Q: What does r2SCAN give for CsCl-type AgY?
A: The density of states N(E) averaged over approximately EF ± 0.2 eV is 0.596 states/eV per atom and the mean carrier speed at the Fermi energy is 6.012 10⁵ m/s.

Q: What does LDA give for W2Mo(001) (Fmmm, no. 69) (t_film = 20.0 Å)?
A: The density of states N(E) averaged over approximately EF ± 0.2 eV is 0.619 states/eV per atom.

Q: What does PBE+rVV10L give for AuIn(110) (P4/mmm, no. 123) (t_film = 8.0 Å)?
A: The density of states N(E) averaged over approximately EF ± 0.2 eV is 0.322 states/eV per atom.

Q: What does LDA give for the (11-20) surface of NiCu3 (R-3m) (3.7 Å film)?
A: The density of states N(E) averaged over approximately EF ± 0.2 eV is 0.823 states/eV per atom.

Task: estimate the PBEsol result for a (100)-cut slab of MgAg3 (approximately 8 Å thick) (remark: doubtful).
Answer: density of states N(E) averaged over approximately EF ± 0.2 eV 0.321 states/eV per atom

Task: estimate the PBEsol result for MgSn(100) (Pmmn, no. 59) (t_film = 10.6 Å).
Answer: density of states N(E) averaged over approximately EF ± 0.2 eV 0.431 states/eV per atom

Task: estimate the LDA result for W2SiGe3 (Amm2, no. 38).
Answer: density of states N(E) averaged over approximately EF ± 0.2 eV 0.244 states/eV per atom

Task: estimate the PBEsol result for beta-tin-type InSb(100) (t_film = 5.8 Å).
Answer: density of states N(E) averaged over approximately EF ± 0.2 eV 0.421 states/eV per atom

Q: What does LDA give for the (100) surface of InB2P3 (Imm2) (5.1 Å film) (remark: doubtful)?
A: The density of states N(E) averaged over approximately EF ± 0.2 eV is 0.209 states/eV per atom.

Task: estimate the PBE result for the (11-20) surface of gamma-MoC (P-6m2) (7.2 Å film).
Answer: density of states N(E) averaged over approximately EF ± 0.2 eV 0.447 states/eV per atom

Q: What does r2SCAN give for the (001) surface of PtCu2 (Immm) (11.9 Å film)?
A: The density of states N(E) averaged over approximately EF ± 0.2 eV is 0.454 states/eV per atom.

Task: estimate the PW91 result for RuCoAl2(110) (P4/mmm, no. 123) (t_film = 4.1 Å).
Answer: density of states N(E) averaged over approximately EF ± 0.2 eV 1.388 states/eV per atom

Task: estimate the PBE result for HfTi3 (Imm2, no. 44).
Answer: density of states N(E) averaged over approximately EF ± 0.2 eV 1.033 states/eV per atom and mean carrier speed at the Fermi energy 2.695 10⁵ m/s

Task: estimate the PBE result for RuCoGeSi (P2_1, no. 4).
Answer: density of states N(E) averaged over approximately EF ± 0.2 eV 0.404 states/eV per atom, spin polarization around the Fermi energy -20.79 % and largest on-site spin moment 0.759 Bohr magnetons

Task: estimate the PBE result for MnZn (Pm-3m, no. 221).
Answer: density of states N(E) averaged over approximately EF ± 0.2 eV 0.493 states/eV per atom, mean carrier speed at the Fermi energy 2.881 10⁵ m/s, spin polarization around the Fermi energy -52.74 % and largest on-site spin moment 2.773 Bohr magnetons
Experiment gives Mn0.50Zn0.50 (alloy, β1, CsCl type, Pm-3m) an ordered moment of 3.4 μB (for Mn, canted, total Mn moment, neutron diffraction).

Task: estimate the PBEsol result for C11b NbSi2(001) (t_film = 8.2 Å).
Answer: density of states N(E) averaged over approximately EF ± 0.2 eV 0.373 states/eV per atom

Task: estimate the PW91 result for BaTl2(10-11) (P6_3/mmc, no. 194) (t_film = 8.0 Å).
Answer: density of states N(E) averaged over approximately EF ± 0.2 eV 0.757 states/eV per atom

Task: estimate the PBE result for a (001)-cut slab of MnSe (approximately 10 Å thick).
Answer: density of states N(E) averaged over approximately EF ± 0.2 eV 0.751 states/eV per atom, spin polarization around the Fermi energy -23.41 % and largest on-site spin moment 3.811 Bohr magnetons

Q: What does LDA give for a (110)-cut slab of ScTaGaAl (thickness t ≈ 7 Å (ordered-cell indices))?
A: The density of states N(E) averaged over approximately EF ± 0.2 eV is 0.968 states/eV per atom.

Q: What does PBEsol give for RhCo(11-20) (P-6m2, no. 187) (t_film = 9.2 Å)?
A: The density of states N(E) averaged over approximately EF ± 0.2 eV is 1.398 states/eV per atom, the spin polarization around the Fermi energy is -31.21 % and the largest on-site spin moment is 2.020 Bohr magnetons.

Q: What does PBEsol give for alpha-Pt2Si(100) (t_film = 5.9 Å)?
A: The density of states N(E) averaged over approximately EF ± 0.2 eV is 0.369 states/eV per atom.

Q: What does LDA give for the (100) surface of WMoN (I-4m2) (8.5 Å film)?
A: The density of states N(E) averaged over approximately EF ± 0.2 eV is 0.524 states/eV per atom.

Task: estimate the PBEsol+D3(BJ) result for a nanosheet of In2GaS4 (P3m1, no. 156) (1-layer slab).
Answer: density of states N(E) averaged over approximately EF ± 0.2 eV 0.411 states/eV per atom

Task: estimate the PBEsol result for ScAu3(0001) (P6_3/mmc, no. 194) (t_film = 12.0 Å) (remark: doubtful).
Answer: density of states N(E) averaged over approximately EF ± 0.2 eV 0.661 states/eV per atom

Q: What does r2SCAN give for Ti3MoN2(010) (Imm2, no. 44) (t_film = 8.3 Å)?
A: The density of states N(E) averaged over approximately EF ± 0.2 eV is 0.806 states/eV per atom.

Task: estimate the PBE result for a (001)-cut slab of TaSi2 (approximately 9 Å thick, with Hf on the outermost Ta sites).
Answer: density of states N(E) averaged over approximately EF ± 0.2 eV 0.527 states/eV per atom

Task: estimate the PBE result for a nanosheet of VS2 (P-3m1, no. 164) (1-layer slab).
Answer: density of states N(E) averaged over approximately EF ± 0.2 eV 0.778 states/eV per atom

Q: What does PBEsol give for InBNSb(11-20) (R3m, no. 160) (t_film = 9.0 Å)?
A: The density of states N(E) averaged over approximately EF ± 0.2 eV is 0.287 states/eV per atom.

Task: estimate the WC result for the (001) surface of Fe4Co (I4/mmm) (21.1 Å film).
Answer: density of states N(E) averaged over approximately EF ± 0.2 eV 0.970 states/eV per atom, spin polarization around the Fermi energy -17.98 % and largest on-site spin moment 2.853 Bohr magnetons

Q: What does LDA give for ZrTa2Ga9(100) (C2/m, no. 12) (t_film = 20.7 Å)?
A: The density of states N(E) averaged over approximately EF ± 0.2 eV is 0.345 states/eV per atom.

Q: What does PBE+D3(BJ) give for Zr2TiSSe5 (Cm, no. 8) (remark: doubtful)?
A: The density of states N(E) averaged over approximately EF ± 0.2 eV is 0.144 states/eV per atom.

Task: estimate the PBE result for TiSi(010) (Cmmm, no. 65) (t_film = 8.4 Å).
Answer: density of states N(E) averaged over approximately EF ± 0.2 eV 0.870 states/eV per atom